[r2SCAN+D3(BJ)] CS2 (space group R-3c), at 1 GPa: calculated bandgap = 2.8 eV
[Hartree-Fock] CaMgV4O10 (space group No. 38): highest spin moment of any atom = 0.862 μB
[DFT-HSE06] MnMo5 (space group Cmmm) (remark: not the ground state): net magnetic moment μ = 0.5 μB/atom
[DFT-r2SCAN] Ni3CuAl4 (space group P2/m): E_form = -0.5 eV atom⁻¹
[DFT (LDA)] Hg2Sn2AsSb3 (space group No. 5): density of states within about 0.2 eV of the Fermi energy = 0.046 states/eV per atom
[DFT-PBEsol] Bi4Sb3Se (space group No. 6) (remark: without LO-TO splitting): maximum zone-center phonon frequency (no LO-TO splitting) = 130 cm-1
[PET-OMat-S (machine-learned potential)] VTl2F4 (space group No. 139): polycrystalline shear modulus in the Voigt-Reuss-Hill approximation = 9.12 GPa, E_VRH = 25.47 GPa, single-crystal elastic constant C11 = 93.08 GPa, single-crystal elastic constant C12 = 22.65 GPa, single-crystal elastic constant C13 = 24.36 GPa, single-crystal elastic constant C33 = 52.14 GPa
[DFT-PBEsol] PtPd3Co4 (space group No. 139) (remark: doubtful): magnetocrystalline anisotropy energy (positive for an easy axis) = 0.157 meV/atom, magneto-crystalline anisotropy energy (MAE) per volume (positive values favour an easy axis) = 1.972 MJ/m³
[LAK] RhSbTe (space group No. 31): E_form = -0.5 eV atom⁻¹
[PET-MAD-S 1.6 (machine-learned potential)] CuPtI6 (space group C2/m) (remark: doubtful: it includes the strain energy of another functional's geometry): E_form = -0.3 eV atom⁻¹
[DFT-HSE06] RbLiH2Br2Cl2 (space group No. 5), uniaxially strained by +2.4% along [010]: a = 10.50 angstrom, b = 8.491 angstrom, lattice constant c = 5.873 angstrom, theoretical density = 2.471 g/cm³, average nearest-neighbor distance ⟨d_NN⟩ = 1.931 angstrom, distance from lithium to the closest atom in its first coordination shell = 2.487 angstrom
[PBEsol+DMFT] Hf2ReRh (space group No. 123): calculated bandgap = 0.0 eV